Computed values

PBEsol on HSE06 geometries gives a Hf-site vacancy in monoclinic hafnium dioxide [P2₁/c, no. 14] (charge -3, spin 1/2, about C1 symmetry, nucleus: O with 4 Hf at 2.17 to 2.29 Å and 1 O at 2.20 Å, 2.2 Å from the atom with the most spin) (remark: this charge is never the stable one) an isotropic hyperfine parameter a for ¹⁷O of -44.6 MHz, an axial component of the ¹⁷O hyperfine tensor, (A∥ − A_iso)/2 of -36.3 MHz, an electric quadrupole interaction constant eQV_zz/h of O-17 of -3.40 MHz and a net spin within the atom's Voronoi cell of 0.229 electrons. DD-PBE0 on HSE06 geometries gives a Mg–vacancy defect pair (Mg(Si)–V(O)) in alpha-quartz silicon dioxide (charge -1, spin 1/2, about C1 symmetry, nucleus: O with 1 Si at 1.56 Å and 1 Mg at 1.84 Å, 3.38 Å from the atom with the most spin) an isotropic hyperfine parameter a for ¹⁷O of -13.6 MHz, an axial component of the ¹⁷O hyperfine tensor, (A∥ − A_iso)/2 of -2.73 MHz, an electric quadrupole interaction constant eQV_zz/h of O-17 of -2.66 MHz and a net spin within the atom's Voronoi cell of 0.019 electrons.